{"formula": "Cu4Sr2GeAs3", "sg": "C222", "case": "substitutional Ca impurity at the Sr site, on 1 of 6 sublattice sites", "xc": "GGA-PBEsol", "remark": "doubtful: it relaxed to a cell whose proportions differ from the given one's by over 8%", "substitutional energy [eV]": 0.1}
{"formula": "ordered CuBS0.5Se1.5", "sg": "C2", "case": "substitutional Te impurity at the S site, on 1 of 4 sublattice sites", "xc": "HSE", "remark": "doubtful: it includes the strain energy of another functional's geometry", "substitutional energy [eV]": 1.3}
{"formula": "RbAgO2", "sg": "C2/c", "case": "(100) surface, 13.1 Å film", "xc": "r2SCAN+D3(BJ)", "EA [eV]": 4.1}
{"formula": "Mg3Sn2ZnO6", "sg": "Pm", "case": "neutral Sn vacancy (site 1 of 2), 24-atom cell, from the pure elements", "xc": "SCAN", "remark": "doubtful: it includes the strain energy of another functional's geometry", "E_f [eV]": 1.6}
{"formula": "ordered In0.875Al0.125As0.625Sb0.375", "sg": "Pm", "xc": "HSE12s", "calculated largest Eg near the Fermi energy [eV]": 0.358, "calculated gap between the highest occupied and lowest unoccupied levels [eV]": 0.358}
{"formula": "Ag2Au6Mn", "sg": "C2/m", "xc": "MS-B86bl", "electronic density of states near the Fermi level (within about 0.2 eV) [states/eV per atom]": 0.283, "spin polarization near EF [%]": -1.79, "maximum site-projected spin moment [μ_B]": 4.227}
{"formula": "BiSnSbTe4", "sg": "P2/m", "case": "freestanding sheet, 1L", "xc": "SG4", "EA [eV]": 4.2}
{"formula": "CaB4O7", "sg": "Pmn21", "case": "Mg substituting for Ca, 1 in 4", "xc": "r2SCAN+D3(BJ)-ATM", "substitutional energy [eV]": 2.5}
{"formula": "TiSiO4 (titanium orthosilicate)", "sg": "P21/c", "case": "(001) surface, 9.5 Å thin film", "xc": "HSE", "surface energy γ [J m⁻²]": 1.1}
{"formula": "RuTi2", "sg": "Cmcm", "xc": "r2SCAN+D3(BJ)-ATM", "calculated band gap Eg [eV]": 0.0}
{"formula": "NbVCo2Ge2", "sg": "Pm", "case": "neutral V-on-Nb antisite (site 4 of 4), 48-atom cell", "xc": "HSE", "average displacement of first-nearest-neighbor atoms away from the defect site [angstrom]": -0.057, "displacement d_max of the most displaced host atom [angstrom]": 0.058}
{"formula": "BiMg15", "sg": "P-6m2", "xc": "AM05+SOC", "electronic density of states near the Fermi level (within about 0.4 eV) [states/eV per atom]": 0.440}